First-principles data

[HSE06] K2TiBr6 in I4/m, No. 87 (remark: doubtful): hole effective mass m_h* harmonically averaged over directions = 1.587 m₀
[MACE-MPA-0 (machine-learned potential)] Ta3Pd2PtIn3 in P-62m, No. 189: lowest zone-center optical phonon frequency (negative if imaginary) = 53.44 cm⁻¹
[PET-OMAD-S+D3(BJ) (machine-learned potential)] In4ZrTe4 in P-1: bulk modulus B_0 = 36 GPa
[PBEsol] UPt in Cmcm, No. 63, biaxial ε_∥ = +1.2%, (001) plane (remark: doubtful: a label or description may not fit the structure that was computed): longest U bond length in the first coordination shell = 3.007 Å